First-principles data

zinc-blende BAs, interstitial Ar by DFT-r2SCAN → d_NN(Ar–B) at q = +1 1.87 angstrom, d_NN(Ar–B) at q = 0 1.84 angstrom